Calculated properties

crystal & symmetry & theory & result \\
\hline
Pd₇Bi & #225 & DFT-r2SCAN & DOS(E_F) (with SOC) 1.12 per eV per atom \\
Ni₇IrZn₄ & #2 & DFT-r2SCAN & DOS(E_F) (with SOC) 0.75 per eV per atom; cohesive energy E_c including the spin-orbit interaction 3.82 eV/atom \\
HfVGaN & #164 & DFT-r2SCAN & DOS(E_F) (with SOC) 0.32 per eV per atom \\
LiThRhGe₂ & #119 & DFT-r2SCAN & DOS(E_F) (with SOC) 0.52 per eV per atom \\
Hf₄C₂Se & #166 & DFT-r2SCAN & DOS(E_F) (with SOC) 0.29 per eV per atom \\
CaScHfPt₂ & #119 & DFT-r2SCAN & DOS(E_F) (with SOC) 0.75 per eV per atom; cohesive energy E_c including the spin-orbit interaction 5.49 eV/atom \\
Ba₂AuGaN & #11 & r²SCAN+rVV10 & DOS(E_F) (with SOC) 0.40 per eV per atom \\
SnSbSe4 & P2/m & r²SCAN+rVV10 & DOS(E_F) (with SOC) 0.37 per eV per atom \\